DFT results

| formula | space group | system | theory | result |
|---|---|---|---|---|
| Cu<sub>2</sub>O<sub>3</sub> (dicopper trioxide) | #43 | (110) surface plane, 14.9 Å thin film | mBEEF | electron affinity χ 7.4 eV |
| MgAc2O4 | I4/mmm | (100) surface, 9.8 Å film | MACE-MPA-0 (machine-learned potential) | surface energy per unit area 1.0 J/m^2 |
| BaPt3 | R-3m | (10-10) surface, 3.9 Å film | r²SCAN | electronic density of states near the Fermi level (within about 0.2 eV) 0.708 states/eV per atom |
| intermetallic ScPtNiSn | #216 | (110) surface plane, 9.0 Å thin film | GGA-PBEsol | electronic density of states near the Fermi level (within about 0.2 eV) 0.679 states/eV per atom |
| NaCa2AgBr6 | R3 | In substituting for Ca (site 1 of 2), 1 in 6 | GAM | total spin magnetic moment of the cell 1 μB; largest on-site spin moment 0.412 μB |
| ordered ZnSe₀.₂₅Te₀.₂₅S₀.₅ | No. 8 | - | r²SCAN | volume per atom 22 A^3/atom |
| MoCrAs<sub>2</sub>P<sub>2</sub> | #8 | - | PET-OMat-S (machine-learned potential) | incompressibility 139 GPa |
| manganese cobalt antimonide (MnCoSb) | #225 | Si<sub>Sb</sub> (site 1 of 2), sublattice concentration 1/8 | HSE03 | electronic density of states near the Fermi level (within about 0.4 eV) 0.357 states/eV per atom; spin polarization near E<sub>F</sub> 5.18 %; total spin magnetic moment of the cell 39.01 μB; largest on-site spin moment 3.916 μB |